DFT results

TiNb2Ga2, slab model of the (100) surface, about 14 Å thick (on the ordered crystal's own axes) by DFT-HSE06 (remark: doubtful: the cells may be in different spin or electronic states, so their differences needn't come from the stated change) → electronic density of states near the Fermi level (within about 0.2 eV) 0.630 states/eV per atom
(1 1 0)-oriented Ta2Ru3 surface [No. 139], 8.9 Å film by rMS-RPBEl (remark: doubtful: it includes the strain energy of another functional's geometry) → surface energy γ 2.51 J/m^2